First-principles data

A Be substitutional on Si neighboring a Sc substitutional on Si in 4H-silicon carbide (P6$_{3}$mc) (4H polytype, charge -2, spin 1/2, on the hexagonal site of Si and the quasi-cubic site of Si, about Cs symmetry, nucleus: Si with 4 C at 1.83 to 1.90 Å, 1.83 Å from the atom with the most spin, mean of 2 alike) was studied in r2SCAN on HSE06 geometries (remark: the isotropic part lacks core polarization), where its isotropic ²⁹Si hyperfine coupling a equals 29.3 MHz and its axial ²⁹Si hyperfine coupling b (A∥ = a + 2b) equals 0.36 MHz.